DFT results

Formula	Space group	System	Functional	Remark	Local spin population from Voronoi analysis [electrons]
m-hafnium oxide	-	Mg substitutional on Hf neighboring a Li interstitial, charge 0, spin 1/2, about C1 symmetry, nucleus: Hf with 7 O at 2.03 to 2.23 Å, 2.18 Å from the atom with the most spin	DD-PBE0 on HSE06 geometries	this charge is never the stable one	-0.011
4H-silicon carbide	-	Sc substitutional on Si neighboring a vanadium substitutional on Si, 4H polytype, charge +1, spin 1/2, on the quasi-cubic site of Si and the quasi-cubic site of Si, about C1 symmetry, nucleus: Si with 4 C at 1.86 to 1.88 Å, 1.86 Å from the atom with the most spin, mean of 2 alike	PBEsol on HSE06 geometries	-	0.007
monoclinic zirconia	-	Cl substitutional on O neighboring a Sc substitutional on Zr, charge -1, spin 1/2, on the O site with 3 Zr at a mean 2.09 Å, about C1 symmetry, nucleus: Zr with 7 O at 2.05 to 2.30 Å, 3.29 Å from the atom with the most spin	r2SCAN on HSE06 geometries	-	0.028
diamond cubic silicon	-	substitutional As neighboring substitutional Se, charge 0, spin 1/2, about C3v symmetry, nucleus: Si with 4 Si at 2.36 Å, 4.46 Å from the atom with the most spin, mean of 3 alike	PBEsol on HSE06 geometries	probably depends on the cell's size	0.002
HZO	No. 7	Sc substitutional on Hf neighboring a W substitutional on Hf, polar orthorhombic phase, Hf and Zr in alternate (001) planes, charge 0, spin 1/2, about C1 symmetry, nucleus: W with 7 O at 1.94 to 2.23 Å, part of the defect and with the most spin	r2SCAN on HSE06 geometries	-	0.731